Simulation summary

Q: What does r2SCAN give for tetragonal Ca4Ag2N [I41/amd]?
A: The reflectance at 450 nm is 46 %, the reflectance at 550 nm is 47 %, the reflectance at 633 nm is 39 % and the reflectance at 650 nm is 37 %.